First-principles data

| crystal | symmetry | system | theory | remark | result | measured |
|---|---|---|---|---|---|---|
| FeCoP | Pnma, No. 62 | - | MS2 | - | computed electronic band gap 0.00 eV | - |
| ordered Al0.5In0.25Ga0.25Te0.25Se0.75 | - | 2D slab, +1% in-plane biaxial strain | DFT-PBE | doubtful | ionization energy 5.90 eV | - |
| TaZrTi2N4 | C2/m, No. 12 | in the HfZrTi2N4 lattice | DFT-r2SCAN | - | DOS near EF (about ±0.2 eV) 0.417 states/eV per atom | - |
| ordered Sn0.1Si0.4Ge0.5 | I-4, No. 82 | uniaxial [001] strain of -0.8% | PET-OMat-S (machine-learned potential) | - | energy relative to the unstrained structure 0.428 meV/atom; applied uniaxial stress (σ > 0 for tension) -0.715 GPa | - |
| Hf3GeO8 | P-43m, No. 215 | biaxial ε∥ = +1%, (111) plane | SevenNet-l3i5 (machine-learned potential) | - | energy relative to the unstrained structure 2.071 meV/atom; avg. in-plane stress (+ = tension) 2.999 GPa | - |
| Ta3Ge | Pm-3n, No. 223 | in the Ta3Sn lattice | PET-OMAD-S (machine-learned potential) | - | isotropic shear modulus μ (Hill approximation) 59.20 GPa; modulus of elasticity (Hill average) 155.3 GPa; elastic tensor component C11 248.3 GPa; elastic tensor component C12 82.28 GPa; elastic tensor component C44 47.08 GPa | - |
| CdInAlO4 | R3m, No. 160 | - | DFT-PBEsol | without LO-TO splitting | ω_max(Γ) 667 cm-1 | - |
| CdZn4O5 | R3m | - | SevenNet-0 (machine-learned potential) | without LO-TO splitting | ω_max(Γ) 547 cm-1 | - |
| AgScF4 | P4/mmm | - | GW (G₀W₀@LDA) | - | computed minimum direct band gap 5.324 eV | - |
| LuCuSn | P63mc, No. 186 | (10-10) in-plane biaxial strain of +1.6%, no out-of-plane cell relaxation | SCAN | - | DOS near EF (about ±0.2 eV) 0.138 states/eV per atom | - |
| ordered Hf0.25Zr0.75O2 | Amm2, No. 38 | - | HSE06@PBE | - | computed electronic band gap 6.15 eV | - |
| ZrReS2Te2 | P-6m2 | - | DFT (LDA) | doubtful: it includes the strain energy of another functional's geometry | enthalpy of formation -0.72 eV atom⁻¹ | - |
| beta-germanium nitride | P63/m, No. 176 | biaxial ε∥ = -2.4%, (0001) plane | WC | - | energy relative to the unstrained structure 17.19 meV/atom; avg. in-plane stress (+ = tension) -9.342 GPa | - |
| B1 potassium iodide | - | - | r2SCAN+D3(BJ) | - | electron effective mass m* 0.34 m0 | electron mass = 0.536 m_e (polaron mass, low temperature, cyclotron resonance) |
| Si3V2CN4 | R-3m, No. 166 | - | DFT-PBE | - | DOS near EF (about ±0.2 eV) 0.394 states/eV per atom | - |
| ordered Ga0.5Al0.5Sb | P3m1, No. 156 | - | HSE06@PBE | - | computed electronic band gap 0.85 eV | - |
| TiCu3O4 | P2/m, No. 10 | under an applied pressure of 3 GPa | MACE-MPA-0 (machine-learned potential) | - | V/N 11.7 Å3/atom | - |
| ordered CdS0.25Se0.5Te0.25 | Pm, No. 6 | biaxial ε∥ = +1.5%, (010) plane | PET-MAD-S 1.6 (machine-learned potential) | - | V/N 29.8 Å3/atom | - |
| ordered Hf0.5Zr0.5Se5 | - | 2D slab, +0.5% in-plane biaxial strain | vdW-DF-cx | - | WF 5.10 eV | - |
| CdH2O2 | P-3m1 | - | DFT (LDA) | - | electron effective mass m* 0.31 m0 | - |
| Ni3S4 (trinickel tetrasulfide) | Fd-3m, No. 227 | uniaxial [111] strain of -1.5% | DFT-PBEsol | - | DOS near EF (about ±0.4 eV) 0.606 states/eV per atom; energy relative to the unstrained structure 1.399 meV/atom; applied uniaxial stress (σ > 0 for tension) -1.967 GPa | - |
| Cu2NF | P-4m2, No. 115 | biaxial ε∥ = -0.8%, (001) plane | DFT-PBEsol | - | DOS near EF (about ±0.2 eV) 0.326 states/eV per atom; avg. Fermi velocity vF 3.522 10⁵ m/s | - |
| RuIr | P-6m2 | - | r2SCAN+rVV10 | - | DOS near EF (about ±0.2 eV) 0.848 states/eV per atom; avg. Fermi velocity vF 5.741 10⁵ m/s | - |
| IrCuAl4 | P4/mmm, No. 123 | - | vdW-DF-cx | doubtful: the k-mesh, or the interpolation on it, may be too coarse | DOS near EF (about ±0.2 eV) 0.396 states/eV per atom | - |